{"compound": "reaction Cu(Me-amd)* → Cu* + Me-amd* on Al-terminated θ-CuAl2(001) precovered with 6.8 CH3 per nm²", "system": "1.46 nm² cell, Me-amd: N,N'-dimethylacetamidinate", "method": "rev-vdW-DF2", "remark": "the saddle has no imaginary mode on a rigid slab; the surface itself rearranges; the layer rearranges into a higher form than its reference, and a lower one may exist", "r(Cu···N) of the scissile bond in the transition structure [Å]": 2.32, "net charge on the adsorbate at the saddle point (Bader partitioning) [e]": -1.98, "ZPE correction to Ea,fwd [eV]": -0.02}